Calculations on La3GdPt4Bi4 (space group P-43m) (+1.5% uniaxial strain along [001], other dimensions held) with PBE yield a largest local magnetic moment (spin contribution) of 6.957 Bohr magnetons, an energy difference ΔE with respect to the unstrained lattice of 2.543 meV per atom and a σ (uniaxial, tension positive) of 1.914 GPa.
Calculations on Mo2N3Zr (space group #182) ((11-20) in-plane biaxial strain of -2.4%) with PET-OMat-S (machine-learned potential) yield a mean atomic volume of 10.6 A^3/atom.